Simulation summary

* Rb2TlAs (space group Amm2): v2-sregTM (remark: doubtful) mean electron mass 0.86 m_e
* HgZn₅S₄Te₂ (space group R3, #146): LDA volume 22 Å³/atom
* RhIn₃ (space group Cmcm, #63): MACE-MPA-0 (machine-learned potential) volume 21 Å³/atom
* Ag₈SbP₂ (space group C2/m, #12): PET-OMat-S (machine-learned potential) bulk modulus 71 GPa
* Ni₂CrAl₃O₈ (space group R-3m, #166): rigid-ion Morse (force field) lowest optical phonon at the zone centre (negative if imaginary) 185.1 cm⁻¹
* Na₂ScBiSe₂S₂ (space group P2/m, #10), +0.5% biaxial strain in the (001) plane: r²SCAN volume 24 Å³/atom
* Ru2AgCu5 (space group P3m1), on the lattice of Ru2NiCu5: PBEsol calculated band gap 0.0 eV
* Ta2WCo5Ni4 (space group Pmm2): vdW-DF-C09 calculated band gap 0.0 eV
* trippkeite copper(II) metaarsenite, -0.75% biaxial strain in the (110) plane: r2SCAN+D3(BJ) lattice constant a 8.526 Å, lattice constant c 5.492 Å, density 4.615 g/cm³, mean distance to the nearest neighbour 1.810 Å, shortest distance from As to its first shell of neighbours 1.770 Å, longest distance from As to its first shell of neighbours 1.825 Å; vs experimental value: unstrained CuAs2O4 (trippkeite, P42/mbc): a = 8.592, c = 5.573 Å, density 4.49 g/cm³ (single crystal)
* CsRbSrH4 (space group Cmcm): AM05 lowest optical phonon at the zone centre (negative if imaginary) -89.90 cm⁻¹
* MgPb₃S₂Se₂ (space group R3m, #160): HSE06 calculated smallest direct gap 1.044 eV
* rock-salt yttrium nitride, -1.6% biaxial strain in the (110) plane: HSE06 calculated band gap 1.0 eV; vs experimental value: unstrained YN (Fm-3m): band gap 1.5 eV
* Sc₄Ag₂TlAl (space group R-3m, #166): r²SCAN energy of formation -0.4 eV/atom
* Mn₂RuAuSb₂ (space group P-4m2, #115), +3% uniaxial strain along [110], other dimensions held: r²SCAN net moment 1.3 μB/atom
* Li₂WS₄ (space group I-42m, #121): r2SCAN+rVV10 energy of formation -1.0 eV/atom
* MgIn2Se2Te2 (space group C2), -3.6% biaxial strain in the (001) plane: r²SCAN volume 31 Å³/atom